a free-standing (101) film of 6 cation layers cut from anatase (I41/amd) TiO2, 2×1 cell, bare, doped with 2 Ga for Ti and 1 O vacancy per 39 Å² cell, dopants in the middle layers by r2SCAN+rVV10 (remark: not checked against measurements) => average effective coordination number of Ga 5.0, avg. bond length (Ga) 1.910 Å, average Bader effective charge of Ga 1.98 e, Ga–Ga nearest-neighbour separation 2.87 Å, minimum Ga–oxygen vacancy separation 2.11 Å, mean per-bond change in bond vector at large distances from the dopants 0.02 Å